HISS predicts that an O vacancy near the interface of Al2O3 on In-terminated InAs(001) (3.2 Å into the amorphous Al2O3 from interface 2, the lower cation-terminated (001) face of InAs against Al2O3, at a site bonded to 3 Al, Fermi level at the VBM of InAs, against O2 molecules) (remark: one site in one model; not checked against measurements) has a formation energy (charge +1) of 5.56 eV. r2SCAN on r2SCAN+rVV10 geometries gives a C atom (in C8H20N2OTa; bonded to 2 H, N and C; one of 2 alike) of the adsorbed product of the step O-Ta(NtBu)(NEt2)2* + H2O → O-Ta(NtBu)(NEt2)(OH)* + HNEt2 (earlier: Ta(NtBu)(NEt2)3 binds at O-H and loses NEt2 as HNEt2) on hydroxylated hexagonal La$_2$O$_3$(0001) with a surface OH concentration of 10.0 × 10¹⁴ cm⁻² (surface coverage 0.83 nm⁻²) (remark: one of several forms of this termination; the surface is metastable, as it has a lower form; the product may have lower forms) a Bader charge of C (ground state) of 0.41 e and a range of the initial-state C 1s shifts over the like atoms (highest less lowest) of 0.32 eV. HSE06 predicts that Zn at an interstitial site in rhombohedral LaAlO$_3$ (R$\bar{3}$c, No. 167) (in the energetically most favorable arrangement on its migration route) (remark: rough, as the host's stress is far from linear; not checked against measurements) has a lowest principal value of the elastic dipole (positive if it expands the crystal) (charge +2, Fermi level at the valence band top) of 14.1 eV, a middle principal value of the elastic dipole (positive if it expands the crystal) (charge +2, Fermi level at the valence band top) of 17.7 eV and a highest principal value of the elastic dipole (positive if it expands the crystal) (charge +2, Fermi level at the valence band top) of 35.4 eV. HSE06 on r2SCAN geometries gives an H atom (neighbours Ga at 1.62 Å (which has 3 O), Zn at 1.79 Å (3 O); nearest O at 2.56 and 2.64 Å) at an O vacancy with one H 2.2 Å away (charge -1; as H on metal; the missing O was bonded to 2 Ga and 1 Zn; the metals nearest to the vacant site are Ga at 1.6 Å, Ga at 1.7 Å, Zn at 2.4 Å, Ga at 3.0 Å and Ga at 3.1 Å) in amorphous Ga-Zn oxide (Ga:Zn = 5:1) (remark: such values missed their lab check, which had only other elements; a learned potential made the glass; metals trap two of the electrons) a quadrupole coupling C_Q of ²H of 0.086 MHz and a field-gradient asymmetry η of 0.11. harmonic transition-state theory on rev-vdW-DF2 gives dissociation of Ir(acac)(CO)$_2$* into Ir(CO)$_2$* and acac* on Ir(211) holding 5.5 H adatoms per nm² (1.82 nm² cell, acac: acetylacetonate) (remark: this method missed its lab check on clean surfaces' barriers; may be too fast, as any rise to the separated fragments isn't counted) a log10 of the reaction probability per collision from the gas (300 °C, if the layer doesn't block it) of 0.0. rev-vdW-DF2 predicts that the reaction CCHCHCHCO* → CCHCHCHC* + O* on Pt(111) has a C-O distance in the transition state (breaking bond) of 1.90 Å, a magnitude of the transition state's imaginary frequency (rigid slab) of 473 cm-1, a net Bader charge on the adsorbate in the transition state of -0.73 e and a zero-point correction to the forward barrier of -0.06 eV. r2SCAN-D4/SMD//B3LYP-D4 predicts that Si nitride Si-N bond cleavage by H$_2$F$_3$⁻ (SiH(OH)$_2$-NHSiH$_3$ cluster, aqueous phase) (microsolvated by 3 extra waters, 1 mol/L etchant, associative route) (remark: this method missed its lab check) has a Gibbs energy of the reactant complex relative to the separated reactants (25 °C) of 8.4 kJ/mol, a Gibbs energy of the first transition state relative to the separated reactants (Si-F forms and H transfer, 25 °C) of 38.2 kJ/mol, a Gibbs energy of the intermediate relative to the separated reactants (adduct, 25 °C) of -18.2 kJ/mol and a Gibbs energy of the product complex relative to the separated reactants (25 °C) of -49.9 kJ/mol. RPBE//r2SCAN+rVV10 gives the reaction Br(g) → Br(surface) on Br adsorbed on clean Si(111)-2×2 (adatom and rest-atom structure), 11.7 atoms/nm² (surface unit cell of 1.53 nm²) (remark: r2SCAN+rVV10 missed its lab check on metals; a rebuilt layer, which a real surface needn't reach; this coverage is unstable against its neighbours, or a lower structure was missed) a mean reaction energy (from zero up to this coverage) of -2.37 eV. PBEsol on r2SCAN+rVV10 geometries predicts that an m-HfO$_2$ ($\bar{1}$11) slab in vacuum (P21/c, 6 cation layers) (with 2 H2O taken up on each face, doped with 1 Si for Hf per 44 Å² cell, dopants in the middle layers) (remark: not checked against measurements; sensitive to the arrangement of H) has a magnitude of the change on doping in the vacuum-level step of 0.06 eV. DD-PBE0 on HSE06 geometries predicts that Sc on Hf's site next to Ta on Hf's site in HfZrO4 (Pc) (polar orthorhombic phase, Hf and Zr in alternate (001) planes, charge +1, spin 1/2, about C1 symmetry, nucleus: Sc with 7 O at 2.11 to 2.42 Å, part of the defect, 2.16 Å from the atom with the most spin) (remark: transition-metal guests' couplings missed their lab check) has an isotropic ⁴⁵Sc hyperfine coupling a of -14.1 MHz and an axial ⁴⁵Sc hyperfine coupling b (A∥ = a + 2b) of -0.33 MHz. optB86b-vdW on r2SCAN geometries gives substitutional Ga on the Mo site in MoN (Pnma, No. 62) (rich limits from the elemental reference phases or the onset of spontaneous vacancy formation, neglecting secondary compound phases) (remark: not checked against measurements; the perfect host can distort, which makes this less sure) a solution energy (Mo-rich, Ga from bulk Ga) of 2.08 eV and a solution energy (N-rich, Ga from bulk Ga) of 1.01 eV. r2SCAN+rVV10 gives a C atom (in C4H10Al; bonded to 2 H, C and Al, and to Hf of the surface) of reacted AlEt3 (split into C4H10Al (on Hf and O) and C2H5 (on Hf)) on bare monoclinic HfO2(001) (coverage 0.95 per nm²) (remark: the surface is metastable, as it has a lower form; other products may be lower) a bond length C-H of 1.10 Å, a bond length C-C of 1.54 Å, a bond length C-Al of 2.04 Å, a bond length C-Hf (to the surface) of 2.60 Å and a height above the adsorbate-free surface's top heavy atom of 1.8 Å. binary-encounter-Bethe (BEB) theory on G0W0 levels//ωB97X-D3(BJ) gives gaseous Rh(NMe2) (name: (dimethylamido)rhodium) (remark: not checked against measurements) an electron-impact ionization rate coefficient (Maxwellian electrons, kT = 2 eV) of 1.9e-15 m³/s, an electron-impact ionization rate coefficient (Maxwellian electrons, kT = 3 eV) of 9.2e-15 m³/s, an electron-impact ionization rate coefficient (Maxwellian electrons, kT = 5 eV) of 4e-14 m³/s and an electron-impact ionization rate coefficient (Maxwellian electrons, kT = 10 eV) of 1.6e-13 m³/s. r2SCAN gives an O atom (bonded to 4 Zn; 2.78 Å from the defect) at an O vacancy holding one H (charge -1; as H on metal; the missing O was bonded to 2 Ga and 1 Zn; nearest metals Ga at 1.4 Å, Ga at 1.6 Å, Zn at 1.7 Å, Zn at 3.2 Å and Zn at 3.3 Å) in amorphous ternary oxide containing gallium and zinc in a mole ratio of 1 to 5 (remark: not checked against measurements; a learned potential made the glass; it may ionize in a larger cell; metals trap two of the electrons, and in HSE06 such forms are almost never as stable as charge +1; without the cell's charged background, about 0.2 eV higher per unit of positive charge; with the core hole its sign may differ) an initial-state O 1s binding-energy shift (relative to its element's mean in the defect-free film) of -0.28 eV and an initial-state O 1s binding-energy shift (relative to the same atom without the defect) of -0.04 eV. r2SCAN predicts that Co interstitial in a-TiSi$_2$O$_6$ (cell average, taking the minimum-energy configuration from each cell) (remark: not checked against measurements; a learned potential made the glass) has a transition level above valence band (+3/+2) of 0.13 eV. HSE06 on r2SCAN+rVV10 geometries predicts that tin-doped HfO$_2$ in the polar Pca2_1 phase, Sn on 6.25% of cation sites ((001)-oriented film at 0% epitaxial strain, biaxial, one Hf$_{30}$Sn$_2$O$_{64}$ special quasirandom structure, uniform switching through the t-phase) has a calculated band gap (at the transition state) of 5.90 eV. transition-state theory on rev-vdW-DF2//r2SCAN+rVV10 gives the etch step NF3(g) → F (on 1 W) + NF2 (on 1 O) (NF3 breaking its N-F bond) on adsorbate-free m-WO$_3$(001) (surface unit cell of 1.08 nm²) (remark: not checked against measurements) a log10 of the rate of crossing the barrier in s⁻¹ (from the gas at 1 Torr, per free site, 25 °C) of -4.9, a log10 of the rate of crossing the barrier in s⁻¹ (from the gas at 1 Torr, per free site, 250 °C) of -2.3, a log10 of the rate of crossing the barrier in s⁻¹ (from the gas at 1 Torr, per free site, 600 °C) of -0.7, a log10 of the rate constant of crossing the barrier in s⁻¹ (from the adsorbed state, 25 °C) of 2.3, a log10 of the rate constant of crossing the barrier in s⁻¹ (from the adsorbed state, 250 °C) of 6.6 and a log10 of the rate constant of crossing the barrier in s⁻¹ (from the adsorbed state, 600 °C) of 8.9. rev-vdW-DF2 gives the band of the symmetric Hf-Cl stretch of Cl bonded to Hf (mixed with the Zn-S stretch of SH bonded to Hf and Zn; one mode per cell) at the reacting site after the step S-H* + HfCl4 → S-HfCl3* + HCl on zinc-blende ZnS(110) with 1 ML of H$_2$S (one per surface Zn), one-third dissociated into SH and H (1.2 nm² supercell) (remark: the product may have lower forms) a mean length of the stretching bonds of 2.362 Å. HSE06 ΔSCF on r2SCAN+rVV10 geometries predicts that a surface Zr atom (bonded to 6 O, and to O of the adsorbate; 1.6 Å below the adsorbate-free surface's top heavy atom) beside intact adsorbed N2O on monoclinic ZrO$_2$($\bar{1}$11) hydroxylated to 4.5 bridged OH groups/nm² (surface coverage 0.75 nm⁻²) (remark: its lab check passed, but had no case like this; its calibration, in a metal, may not carry over; less sure for a transition metal in a compound) has a core-level Zr 3d5/2 binding energy (from the vacuum level of the adsorbate-free surface, calibrated to one measured line) of 185.93 eV. r2SCAN predicts that an As dangling bond (backed by two Ga and one In) with added OH near the interface of Al2O3 on In0.5Ga0.5As(110) (0.6 Å into the In$_{0.5}$Ga$_{0.5}$As from interface 1, its upper (110) face against Al$_2$O$_3$) (remark: one site in one model; the passivant doesn't stay bonded at the defect; the defect moves or rebonds away from this site; its depth differs with its charge; this method missed its lab check) has a O-H bond length (charge state -2) of 0.970 Å, a harmonic O-H stretch wavenumber (charge state -2) of 3645 cm-1, an anharmonic O-H stretch wavenumber (charge state -2) of 3445 cm-1, a harmonic O-D stretch wavenumber (charge state -2) of 2653 cm-1 and an anharmonic O-D stretch wavenumber (charge state -2) of 2547 cm-1. B3LYP-D4/C-PCM gives the first transition state in the aqueous cleavage of the Mo-O bond of MoO2(OH)-OMoO2OH (a cluster model of MoO3) by HF (1 further explicit water, etchant at 1 mol/L, a path on which the metal first binds the new group; at this point: Mo-F forms and H transfer) a Mo-O distance (bond to the leaving group) of 1.879 Å, a magnitude of the imaginary frequency of 75 cm-1, a Mo-F distance (forming bond) of 3.125 Å and an angle between the forming bond and the bond to the leaving group of 77 degrees. ωB97M(2) with measured sublimation enthalpies predicts that the reaction 3 MoO2Br2(g) + 4 SiH4(g) → Mo(s) + 2 MoOBr3(g) + 4 SiO(g) + 8 H2(g) (remark: the same calculation in ωB97M-V missed its lab check) has a reaction enthalpy at 298 K of 4.75 eV. HSE06 (partly with r2SCAN force constants) + T-matrix and Boltzmann transport gives substitutional As on the Te site in ZnTe (defects of charge -1 at 1 × 10²⁰ cm⁻³, no scattering by free electrons or holes) (remark: the same calculation in r2SCAN missed its lab check on dopants that give free carriers; the defect's scattering is probably a little low) a lattice thermal conductivity at 300 K (with only the defect's force-constant change) of 16.9 W/(m K). ωB97M-V/SMD//B3LYP-D4 gives the transition state in the aqueous cleavage of the Mo-O bond of MoO2(OH)-OMoO2OH (a cluster model of MoO3) by acid hydrolysis with H3O⁺ (4 further explicit waters, etchant at 1 mol/L, hydrolysis; at this point: Mo-O breaks) a Mo-O Wiberg bond order (bond to the leaving group) of 0.04, an intrinsic atomic orbital charge on the central Mo of 1.92 e and an intrinsic atomic orbital charge on the leaving O of -0.58 e. r2SCAN+rVV10 gives the reaction La-O + H2S → La-SH + H-O of one molecule with one La-O bond in non-crystalline La$_2$Si$_2$O$_7$ (one representative bond of length 2.43 Å between the attacked La (bound to 6 O) and the departing O (bound to 1 Si and 2 La, at 116° and 136° to the bond)) (remark: a learned potential made the glass; the attacked bond doesn't fully break) a calculated gap of the cell at Γ (in the product) of 4.00 eV. r2SCAN ΔSCF on HSE06 geometries gives an O atom (bonded to 1 Ga at 1.81 Å, 1 In at 2.06 Å and 1 Zn at 2.08 Å; 4.4 Å from the defect's centre; 4.9 Å into the amorphous InGaZnO4 from the interface) at a Ga vacancy with added 2 H (charge +1; 2.0 Å into the amorphous InGaZnO4 from the interface) in a stack of amorphous Al2O3 on amorphous InGaZnO4 (remark: atoms' shifts narrowly missed their lab check; one small model of the interface; includes a wider rearrangement of the stack) a core-level O 1s binding-energy shift (relative to the same atom without the defect) of 0.20 eV. LAK on r2SCAN geometries predicts that an In atom (bonded to 5 O; 2.53 Å from the defect) at an O vacancy with one H 3.8 Å away (charge -1; as H on metal; the missing O was bonded to 3 In and 1 Zn; the metals nearest to the vacant site are Zn at 1.8 Å, In at 1.8 Å, In at 2.2 Å, Zn at 2.9 Å and In at 3.2 Å) in amorphous ternary oxide containing indium and zinc in a mole ratio of 2 to 1 (remark: such values missed their lab check, which had only other elements; a learned potential made the glass; it may ionize in a larger cell; metals trap two of the electrons, and in HSE06 such forms are almost never as stable as charge +1; the sign means little, as η is near 1) has a quadrupole coupling C_Q of ¹¹⁵In of 69 MHz. r2SCAN predicts that an O atom (bonded to 3 Ga; 3.42 Å from the defect) at an O vacancy (charge +2; the missing O was bonded to 1 In and 2 Ga; nearest metals Ga at 2.0 Å, In at 2.1 Å, In at 2.8 Å, Ga at 3.0 Å and Ga at 3.1 Å) in amorphous InGaZnO$_4$ cooled from the melt at 270 K/ps (remark: not checked against measurements; a learned potential made the glass; without the cell's charged background, about 0.2 eV higher per unit of positive charge; with the core hole its sign may differ) has an initial-state O 1s binding-energy shift (relative to its element's mean in the defect-free film) of 0.95 eV and an initial-state O 1s binding-energy shift (relative to the same atom without the defect) of 0.04 eV. BEEF-vdW + harmonic transition-state theory on rescaled rev-vdW-DF2 geometries and vibrations gives out-diffusion of N toward the Mo/Si-terminated t-MoSi$_2$(110) surface (N coverage 5.6 nm⁻² (3 per cell), least strongly bound atom, lowest-energy site at depth 2.15–4.3 Å → lowest-energy subsurface site at depth ≤ 2.15 Å, others stay on the surface) (remark: not checked against measurements) a log10 of the rate constant in s⁻¹ (200 °C) of 7.6, a log10 of the rate constant in s⁻¹ (300 °C) of 8.6 and a log10 of the rate constant in s⁻¹ (400 °C) of 9.3. r2SCAN+rVV10 predicts that the etch step *WCl2 + *Cl → WCl3(g) (the W is an adatom, and takes Cl from the terrace) on W(110) with its terrace covered by 0.9 Cl per nm² (surface unit cell of 1.13 nm²) (remark: not checked against measurements; a higher saddle may lie on the way) has an activation barrier of 1.43 eV and a reverse barrier (from the adsorbed products) of 0.43 eV. HSE06 gives substitutional Ni on the Al site in alpha-Al$_2$O$_3$ (charge -2, spin 1/2, about C1 symmetry, nucleus: O with 3 Al at 1.78 to 1.86 Å and 1 Ni at 1.98 Å, 1.98 Å from the atom with the most spin) an isotropic ¹⁷O hyperfine coupling a of -9.76 MHz, an axial ¹⁷O hyperfine coupling b (A∥ = a + 2b) of -2.74 MHz, a quadrupole coupling eQVzz/h of ¹⁷O of 2.11 MHz, a field-gradient asymmetry η of 0.80, a net spin on the atom (in its Voronoi cell) of 0.007 electrons and a net s spin on the atom (in its PAW sphere) of 0.001 electrons. r2SCAN+rVV10//rev-vdW-DF2 gives the reaction Hf(CpH)(NH2)Cl* → Hf(CpH)Cl* + NH2* on Hf/N-terminated HfN(100) (remark: the same calculation in rev-vdW-DF2 missed its lab check) an activation barrier from the adsorbed reactant of 1.20 eV.